Task: estimate the r²SCAN result for Sn substituting for Si at the (211) twin boundary in C11b WSi₂ (solute on the roomiest Si site, 0.85 nm² of boundary per solute atom) (remark: not checked against measurements).
Answer: energy change on moving the solute from a substitutional site in bulk WSi₂ to the segregation site -1.15 eV

Q: What does r²SCAN give for Co substituting for W at the coincidence interface of tetragonal WSi2(110) with Ti-terminated TiN(111) (substituting on the most open W site, one solute atom per 0.71 nm², matched at 4:9 surface cells, rotated by 0.2°, TiN strained by 1.2% and 0.4%) (remark: not checked against measurements; an idealized interface, with no sites tried inside the TiN)?
A: The energy change on moving the solute from a substitutional site in bulk WSi₂ to the segregation site is -2.04 eV.